DFT results

r2SCAN+rVV10 predicts that the removal of one surface atom as SiBr4(g) on initially bare Si(111), with adatoms and rest atoms (2×2), after adsorbing 7.8 Br per nm² (1.53 nm² cell) (remark: not checked against measurements; a rebuilt layer, which a real surface needn't reach; an upper bound) has a removal energy (at the easiest site found, with any ligands taken from the surface) of 4.58 eV.
transition-state theory on r2SCAN+rVV10 gives the reaction Si-N + HCl → Si-Cl + H-N of one molecule with one Si-N bond in amorphous Hf2Si2O5N2 (at one 1.72 Å bond picked as typical, with the attacked Si bonded to 2 O and 2 N, and the leaving N to 3 Si at angles of 109° and 128° to the bond) (remark: not checked against measurements; a learned potential made the glass; other bonds change too; may be several orders of magnitude too high; the search is unsure in glasses with a metal; the attacked bond doesn't fully break; no tunnelling or back reaction) a log10 of the rate per bond in s⁻¹ (in equilibrium with the gas at 1 bar, 25 °C) of -29.8.
LDA on r2SCAN+rVV10 geometries gives a free-standing (001) slab of antipolar orthorhombic (Pbca) ZrO2 with 6 cation layers (indexed on a 10.1 × 5.3 × 5.1 Å cell, bare, doped with 1 La for Zr and 1 interstitial H per 53 Å² cell, dopants in the second cation layer) (remark: the same calculation in r2SCAN+rVV10 missed its lab check; includes a rearrangement of a face with the dopants in the middle) a segregation energy from the film's middle (negative if favorable) of -0.721 eV per La.
PBEsol on HSE06 geometries predicts that the vacancy–Zr complex (Vac_O–Zr_Hf) in monoclinic HfO2 (space group P21/c) (charge -1, spin 1/2, on the O site with 4 Hf at a mean 2.20 Å, about C1 symmetry, nucleus: Hf with 7 O at 2.05 to 2.26 Å, 3.41 Å from the atom with the most spin) has a net spin on the atom (in its Voronoi cell) of 0.006 electrons.
r2SCAN gives Ga_Si point defect close to the interface of amorphous SiO2 on amorphous InGaZnO4 (1.8 Å into the amorphous SiO2 from interface 2, at a site bonded to 4 O) (remark: one site in one model; shallow levels aren't counted) a stable charge across the gap of amorphous InGaZnO4 of -1 e.
r2SCAN gives an H atom (neighbours Ga at 1.68 Å (which has 3 O), In at 1.92 Å (5 O); nearest O at 2.46 and 2.74 Å; H at 2.17 Å) at an O vacancy holding two H (charge 0; as two H on metals; the missing O was bonded to 2 In and 2 Ga; nearest metals Ga at 1.6 Å, Ga at 1.9 Å, In at 2.9 Å, In at 3.4 Å and In at 3.5 Å) in a-InGaZnO (In:Ga:Zn = 3:2:1) (remark: such values missed their lab check, which had only other elements; a learned potential made the glass; includes a lasting rearrangement of the glass) a quadrupole coupling C_Q of ²H of 0.063 MHz and a field-gradient asymmetry η of 0.30.
r2SCAN molecular dynamics gives the Ga primary knock-on atom (PKA) in GaP (space group F-43m) (bonded to 4 P, 144-atom cell at 0 K, kicked along [-1 0.15 0.55], 46° from pointing at a bonded neighbour, on a line that passes 1.1 Å from the P atom 4.4 Å ahead) (remark: not checked against measurements; may depend on the cell's size, as an interstitial ended nearer an image of its vacancy; from the kinematics of one head-on collision with a free atom) a minimum H ion energy to give the threshold recoil (for any lasting damage) of 463 eV, a minimum He ion energy to give the threshold recoil (for any lasting damage) of 127 eV, a minimum B ion energy to give the threshold recoil (for any lasting damage) of 55.9 eV, a minimum F ion energy to give the threshold recoil (for any lasting damage) of 38.6 eV, a minimum Ar ion energy to give the threshold recoil (for any lasting damage) of 28.1 eV and a minimum As ion energy to give the threshold recoil (for any lasting damage) of 26.0 eV.
rev-vdW-DF2 gives SiH3Cl adsorbed on a PtSi(011) slab (axes b < a < c), Si-terminated and precovered with 5.1 F per nm² (1.58 nm² cell) a longest Si-H bond length within the adsorbate of 1.49 Å and a Si-Cl bond length within the adsorbate of 2.08 Å.
r2SCAN+rVV10//rev-vdW-DF2 predicts that the reaction HI* + O* → OH* + I* on Si-terminated HfSi(210) (axes b < c < a) (remark: not checked against measurements) has a reaction energy (each species adsorbed separately) of -0.61 eV.
PW6B95-D3(BJ)//ωB97X-D3(BJ) predicts that the reactant complex of the gas-phase oxidative addition Ru(Me-amd)2(CO) + Si2H6 → Ru(Me-amd)2(SiH3)2(CO) (singlet; Me-amd: N,N'-dimethylacetamidinate) (remark: not checked against measurements) has an enthalpy at 298 K relative to the separated reactants of -99.2 kJ/mol.
r2SCAN with HSE06 band edges gives Nb substituting for Si in Si2CN4 (space group Aea2) (remark: such peaks were too low in GaN; this method missed its lab check on levels) an emission peak if radiative (electron capture at charge +1) of 2.25 eV.
optB88-vdW//rev-vdW-DF2 predicts that the reaction SiH3CH3* → SiH2CH3* + H* on Si-terminated IrSi(011) (axes b < a < c) precovered with 2.5 CH2CHCH2 per nm² (1.57 nm² cell) (remark: the same calculation in rev-vdW-DF2 missed its lab check on clean surfaces' barriers; the clean surface's value is doubtful) has an energy of the transition state less that on the clean surface, both relative to the gas of 0.30 eV.
r2SCAN-D4/SMD//B3LYP-D4 predicts that the aqueous cleavage of the Si-H bond of SiH2(NH2)-H (a cluster model of hydrogen-rich nitride or polysilazane) by HF (3 further explicit waters, etchant at 1 mol/L, associative path) (remark: this method missed its lab check) has a Gibbs energy of the product complex relative to the separated reactants (25 °C) of -129.8 kJ/mol.
r2SCAN ΔSCF on r2SCAN+rVV10 geometries gives a surface O atom (bonded to 3 Al, and to Ti of the adsorbate; level with the adsorbate-free surface's top heavy atom; O-Al 1.80 to 2.00 Å, O-adsorbate Ti 2.17 Å) beside intact adsorbed TiI4 on bare α-Al2O3 (0001) substrate (coverage 0.73 per nm²) (remark: its lab check passed, but had no case like this; partly dissociated, with a bond stretched by over 18%; at best metastable, as a reacted form is lower) a core-level O 1s binding energy (from the vacuum level of the adsorbate-free surface, calibrated to one measured line) of 535.98 eV, a core-level O 1s binding-energy shift (relative to the substrate's own line) of 0.64 eV, an initial-state part of the O 1s shift (relative to the substrate's own line) of 1.06 eV and a final-state (screening) part of the O 1s shift (relative to the substrate's own line) of -0.42 eV.
r2SCAN on r2SCAN+rVV10 geometries gives the reaction Ge-Se + H2O → Ge-OH + H-Se of one molecule with one Ge-Se bond in GeSe2 in the amorphous state (at one 2.36 Å bond picked as typical, with the attacked Ge bonded to 4 Se, and the leaving Se to 2 Ge at an angle of 95° to the bond) (remark: barely checked against measurements; a learned potential made the glass; probably about 0.2 eV too low, to judge by coupled cluster on molecules; a higher saddle may lie on the way) a transition-state energy (relative to the free gas and the empty glass) of 0.96 eV and an activation barrier (from the molecule's lowest state beside the bond) of 1.24 eV.
rev-vdW-DF2 predicts that Cu(CH3C(O)CHC(CH2)O)(acac) adsorbed on Al/Cu-terminated η2-CuAl(001) (axes b < c < a) (acac: acetylacetonate) has a net Bader charge on the adsorbate of -2.80 e, a work function change on adsorption (one adsorbate per 1.48 nm²) of -0.91 eV and a highest harmonic wavenumber of the adsorbate of 3101 cm-1.
r2SCAN+rVV10 gives Si(OEt)4 adsorbed on θ-TaN(0001), with a full layer of NH in the places of the next N (coverage 1.12 per nm², intact) (remark: an idealized termination) a shortest nonbonded distance from adsorbate H to surface H of 2.05 Å.
PBEsol predicts that the band of the Si-O stretch of O bonded to La and Si (the lower in wavenumber of 2 such; one mode per cell) at the reacting site before the step La-O-H* + HfCl4 → La-O-HfCl3* + HCl (earlier: LaCp3 binds at O-H and loses Cp as CpH, then H2O replaces the grafted group's Cp with OH, releasing CpH (twice)) on low-cristobalite SiO2(101) (single-silanol coverage: 4.9 nm⁻²) (1.6 nm² cell) (remark: not checked against measurements; other bonds also changed, which the equation doesn't show) has an infrared intensity (per cell, field normal to the surface) of 0.4 km/mol.
PBEsol gives randomly placed Ti atoms on Mo sites in Mo (space group Im-3m) (25.0 per 100 lattice sites) a typical distance from Ti to the nearest Ti of 2.76 Å, a typical distance from Ti to the nearest Mo of 2.68 Å and a typical distance from Mo to the nearest Mo of 2.67 Å.
a collision-limit estimate on ωB97M-V//PBE0-D3(BJ) predicts that the gas-phase reaction [ZnHMe]2 → 2 ZnHMe (remark: not checked against measurements) has a log10 of an upper bound on the high-pressure rate constant in s⁻¹ (200 °C) of 12.4.
HSE06 on r2SCAN geometries predicts that an In atom (bonded to 6 O; 3.08 Å from the defect) at interstitial H (charge -1; as a hydroxyl; nearest metals Zn at 2.5 Å, Zn at 2.5 Å, Zn at 2.7 Å, Ga at 2.8 Å and In at 3.1 Å) in a-InGaZnO (In:Ga:Zn = 1:1:2) (remark: such values missed their lab check, which had only other elements; a learned potential made the glass; it may ionize in a larger cell; metals trap two of the electrons, and in HSE06 such forms are almost never as stable as charge +1; includes a lasting rearrangement of the glass) has a quadrupole coupling C_Q of ¹¹⁵In of 165 MHz.
r2SCAN+rVV10 gives the reaction O-AlEt2* + H2O → O-AlEt(OH)* + C2H6 (co-reactant's ligand exchange; following O-H* + AlEt3 → O-AlEt2* + C2H6; the grafted Al is bonded to one O and one OH of the surface) on hydroxylated hexagonal La2O3(0001), with 10.0 OH per nm² (1.20 nm² cell) (remark: the saddle covers only a later part of the step) a Al-O distance at the transition state (a bond that the reaction forms) of 1.81 Å, a H-O distance at the transition state (a bond that the reaction forms) of 0.99 Å, a H-C distance at the transition state (a bond that the reaction forms) of 1.89 Å, a O-H distance at the transition state (a bond that the reaction breaks, shorter of two) of 1.03 Å, a O-H distance at the transition state (a bond that the reaction breaks, longer of two) of 1.76 Å and a Al-C distance at the transition state (a bond that the reaction breaks) of 2.60 Å.
transition-state theory on RPBE with PBEsol's prefactor gives one adsorbed nickel atom at a step with a triangular microfacet (B type) on the (0001) surface of hafnium (remark: the same calculation in r2SCAN+rVV10 missed its lab check on barriers; the prefactor is assumed, and may be tenfold off) a rate per path of descending the step by exchange (25 °C) of 5.8 s⁻¹, a rate per path of descending the step by exchange (100 °C) of 1300 s⁻¹, a rate per path of descending the step by exchange (250 °C) of 610000 s⁻¹ and a rate per path of descending the step by exchange (400 °C) of 1.9e+07 s⁻¹.
ωB97M-V/SMD//B3LYP-D4 predicts that the aqueous cleavage of the Si-O bond of Si(OSiH3)3-OH (a cluster model of SiO2) by OH⁻ with N(CH3)4⁺ (3 further explicit waters, etchant at 1 mol/L, its parts already together, associative path) (remark: this method missed its lab check) has a gas-phase electronic part of the Gibbs energy barrier at 25 °C of 80.2 kJ/mol, a continuum solvation part of the Gibbs energy barrier at 25 °C of -28.9 kJ/mol, a zero-point part of the Gibbs energy barrier at 25 °C of 2.0 kJ/mol, a thermal enthalpy part of the Gibbs energy barrier at 25 °C of -6.7 kJ/mol and an entropic (-TΔS) part of the Gibbs energy barrier at 25 °C of 18.0 kJ/mol.